1. Ag2MgSiTe4 in I-4, temperature: 600, phases: crystal: r²SCAN+rVV10 crystal volume V at T = 600 K from ab initio MD 31.16 Å^3/atom